1. In2Te3 (Cc): r²SCAN with spin–orbit coupling (remark: The undoped crystal's own electrons and holes change the coefficient by 10 μV/K or more up to 10¹⁸ per cm³ at 900 K, and the second set's often at heavier doping and lower temperature too. Those values hang on the gap, and on giving electrons and holes the same relaxation time. r2SCAN usually makes a gap too narrow. HSE06 gives these bands a gap of 1.03 eV) Seebeck coefficient α at 600 K without doping -358 μV K⁻¹, Seebeck coefficient α at 900 K without doping -238 μV K⁻¹
2. W₃Te₂Se₄ (P-6m2): r²SCAN with spin–orbit coupling (remark: The undoped crystal's own electrons and holes change the coefficient by 10 μV/K or more up to 10¹⁸ per cm³ at 600 K and up to 10¹⁹ at 900 K, and the second set's often at heavier doping and lower temperature too. Those values, of which some even have their sign reversed, hang on the gap, and on giving electrons and holes the same relaxation time. r2SCAN usually makes a gap too narrow. HSE06 gives these bands a gap of 0.77 eV) Seebeck coefficient along a at zero doping and T = 300 K -233 μV K⁻¹, Seebeck coefficient along a at zero doping and T = 600 K -209 μV K⁻¹, Seebeck coefficient along a at zero doping and T = 900 K -207 μV K⁻¹
3. HgCu₂SiSeS₃ (Cm): HSE06 with spin–orbit coupling intrinsic Seebeck coefficient along the direction of highest electrical conductivity at 900 K -471 μV K⁻¹, Seebeck coefficient S of the undoped material at 900 K along the axis of second-highest conductivity -479 μV K⁻¹, intrinsic S at T = 900 K along the principal axis with the smallest σ -434 μV K⁻¹
4. Ta₃NaN₅ (Cmcm): r²SCAN with spin–orbit coupling (remark: The undoped crystal's own electrons and holes change the coefficient by 10 μV/K or more up to 10²¹ per cm³ at 300 K, up to 10²¹ at 600 K and up to 10²¹ at 900 K, and the second set's often at heavier doping and lower temperature too. Those values hang on the overlap, and on giving electrons and holes the same relaxation time. r2SCAN can close a real gap. HSE06 gives these bands no gap) Seebeck coefficient α at room temperature without doping 6 μV K⁻¹, Seebeck coefficient α at 600 K without doping 9 μV K⁻¹, Seebeck coefficient α at 900 K without doping 9 μV K⁻¹
5. ZnCaSi (P6₃/mmc): HSE06 with spin–orbit coupling Seebeck coefficient along a at zero doping and T = 300 K 6 μV K⁻¹, Seebeck coefficient along a at zero doping and T = 600 K 18 μV K⁻¹, Seebeck coefficient along a at zero doping and T = 900 K 23 μV K⁻¹, S_c (undoped, 300 K) -117 μV K⁻¹, S_c (undoped, 600 K) -158 μV K⁻¹, S_c (undoped, 900 K) -173 μV K⁻¹
6. SnTeSe₄ (P2/m): r²SCAN with spin–orbit coupling (remark: The undoped crystal's own electrons and holes change the coefficient by 10 μV/K or more up to 10²⁰ per cm³ at 300 K, up to 10²⁰ at 600 K and up to 10²¹ at 900 K, and the second set's often at heavier doping and lower temperature too. Those values hang on the overlap, and on giving electrons and holes the same relaxation time. r2SCAN can close a real gap. HSE06 gives these bands a gap of 0.22 eV) intrinsic Seebeck coefficient along the direction of highest electrical conductivity at room temperature 62 μV K⁻¹, intrinsic Seebeck coefficient along the direction of highest electrical conductivity at 600 K 47 μV K⁻¹, intrinsic Seebeck coefficient along the direction of highest electrical conductivity at 900 K 35 μV K⁻¹, Seebeck coefficient S of the undoped material at room temperature along the axis of second-highest conductivity 55 μV K⁻¹, Seebeck coefficient S of the undoped material at 600 K along the axis of second-highest conductivity 75 μV K⁻¹, Seebeck coefficient S of the undoped material at 900 K along the axis of second-highest conductivity 61 μV K⁻¹
7. TiMgN₂ (Pnma): r²SCAN with spin–orbit coupling (remark: The undoped crystal's own electrons and holes change the coefficient by 10 μV/K or more up to 10¹⁸ per cm³ at 900 K, and the second set's often at heavier doping and lower temperature too. Those values hang on the gap, and on giving electrons and holes the same relaxation time. r2SCAN usually makes a gap too narrow. HSE06 gives these bands a gap of 1.65 eV) Seebeck coefficient α at 600 K without doping 225 μV K⁻¹, Seebeck coefficient α at 900 K without doping 165 μV K⁻¹
8. SnGaBa₂As (P2₁/m): HSE06 with spin–orbit coupling intrinsic Seebeck coefficient along the direction of highest electrical conductivity at room temperature 246 μV K⁻¹, intrinsic Seebeck coefficient along the direction of highest electrical conductivity at 600 K 141 μV K⁻¹, intrinsic Seebeck coefficient along the direction of highest electrical conductivity at 900 K 97 μV K⁻¹, Seebeck coefficient S of the undoped material at room temperature along the axis of second-highest conductivity -208 μV K⁻¹, Seebeck coefficient S of the undoped material at 600 K along the axis of second-highest conductivity -124 μV K⁻¹, Seebeck coefficient S of the undoped material at 900 K along the axis of second-highest conductivity -87 μV K⁻¹
9. Ca3SiO (Imma): r²SCAN with spin–orbit coupling (remark: The undoped crystal's own electrons and holes change the coefficient by 10 μV/K or more up to 10¹⁸ per cm³ at 600 K and up to 10¹⁹ at 900 K, and the second set's often at heavier doping and lower temperature too. Those values hang on the gap, and on giving electrons and holes the same relaxation time. r2SCAN usually makes a gap too narrow. HSE06 gives these bands a gap of 0.58 eV) Seebeck coefficient along a at zero doping and T = 300 K -91 μV K⁻¹, Seebeck coefficient along a at zero doping and T = 600 K 2 μV K⁻¹, Seebeck coefficient along a at zero doping and T = 900 K 28 μV K⁻¹, intrinsic Seebeck coefficient along the b axis at room temperature 37 μV K⁻¹, intrinsic Seebeck coefficient along the b axis at 600 K 66 μV K⁻¹, intrinsic Seebeck coefficient along the b axis at 900 K 70 μV K⁻¹
10. HfZnN₂ (I4₁/amd): r²SCAN with spin–orbit coupling Seebeck coefficient along a at zero doping and T = 900 K -93 μV K⁻¹, S_c (undoped, 900 K) -611 μV K⁻¹
11. ZrTe₅ (Cm): HSE06 with spin–orbit coupling Seebeck coefficient α at room temperature without doping 68 μV K⁻¹, Seebeck coefficient α at 600 K without doping 38 μV K⁻¹, Seebeck coefficient α at 900 K without doping 28 μV K⁻¹
12. BaSn (Cmcm): r²SCAN with spin–orbit coupling (remark: The undoped crystal's own electrons and holes change the coefficient by 10 μV/K or more up to 10²⁰ per cm³ at 300 K, up to 10²⁰ at 600 K and up to 10²¹ at 900 K, and the second set's often at heavier doping and lower temperature too. Those values, of which some even have their sign reversed, hang on the overlap, and on giving electrons and holes the same relaxation time. r2SCAN can close a real gap. HSE06 gives these bands no gap) Seebeck coefficient along a at zero doping and T = 300 K 4 μV K⁻¹, Seebeck coefficient along a at zero doping and T = 600 K 16 μV K⁻¹, Seebeck coefficient along a at zero doping and T = 900 K 28 μV K⁻¹, intrinsic Seebeck coefficient along the b axis at room temperature -56 μV K⁻¹, intrinsic Seebeck coefficient along the b axis at 600 K -115 μV K⁻¹, intrinsic Seebeck coefficient along the b axis at 900 K -150 μV K⁻¹